DFT results

Within HSEsol, an atomically thin sheet of scandium oxybromide (space group No. 59) (3 layers) is found to have an electron effective mass of 1.03 m_e. Ca2Ir2InSn3 (space group No. 8) was studied in r2SCAN+D3(BJ)-ATM, where its mean density of states in a window of roughly ±0.2 eV centred on EF equals 0.365 states/eV per atom. A (110) slab of TiNb (space group No. 129) (4.6 Å film) was studied in PET-OMat-S (machine-learned potential), where its γ_surf equals 1.7 J/m². A (110)-oriented slab of ZrPtZnIn (about 9 Å thick, with Sn for the outermost In) was studied in r²SCAN (remark: doubtful), where its mean density of states in a window of roughly ±0.2 eV centred on EF equals 0.218 states/eV per atom. Within PBEsol+DMFT, a neutral Al vacancy defect (Vac(Al)) in NbAlC (space group No. 129) (48-atom cell) is found to have a largest screened d-shell local moment in the paramagnetic phase of 0.110 μB and a maximum equal-time d-shell moment of 1.677 μB. Within r²SCAN, Ba3TcO6 (space group No. 12) is found to have an E_form of -2.5 eV atom⁻¹. A Hg dopant on a Cd site (Hg(Cd)) (site 1 of 3) in Cd6S5Se (space group No. 115) (1 in 12) was studied in r²SCAN, where its energy of substitution equals 1.2 eV. A (001) slab of Cu2RhSe4 (space group No. 10) (5.7 Å film) was studied in GGA-PBEsol, where its mean density of states in a window of roughly ±0.2 eV centred on EF equals 0.630 states/eV per atom. Within WC, TaRu2 (space group I41/amd) is found to have a mean density of states in a window of roughly ±0.4 eV centred on EF of 0.938 states/eV per atom. A Ti dopant on a Ga site (Ti(Ga)) (site 1 of 2) in epsilon-gallium(II) selenide (1 in 16) was studied in HSE, where its calculated energy separation between the highest filled and lowest empty states equals 1.362 eV, its total spin magnetic moment of the cell equals 1 μB and its largest local spin magnetic moment μ_spin equals 0.883 μB. An In dopant on an Al site (In(Al)) (4-fold site) in CaPtAl4 (space group No. 11) (1 in 16) was studied in r2SCAN+SOC (remark: doubtful: it includes the strain energy of another functional's geometry), where its energy of substitution equals 0.7 eV. Within PET-OMAD-S+D3(BJ) (machine-learned potential), Te2AsPS (space group No. 12) is found to have a mean atomic volume of 22 Å³/atom. TlSe-type KInS2 (space group I4/mcm) was studied in GGA-PBEsol, where its lowest Γ-point phonon frequency excluding acoustic modes (imaginary reported as negative) equals 74.78 cm-1. An I dopant on a Te site (I(Te)) (site 1 of 2) in ordered LiInS0.5Te1.5 (space group No. 5) (1 in 12) was studied in HSE, where its calculated maximum gap around the Fermi energy equals 1.826 eV and its calculated energy separation between the highest filled and lowest empty states equals 0.000 eV. Within HSE, Pt substituting for Al in wurtzite AlN (space group P63mc) (1 in 36) (remark: doubtful: it includes the strain energy of another functional's geometry) is found to have an energy of substitution of 7.7 eV. Within HSE, a (010) slab of ordered Zr0.5Ti1.5N (space group No. 38) (13.9 Å film) is found to have a calculated band-gap energy of 0.0 eV.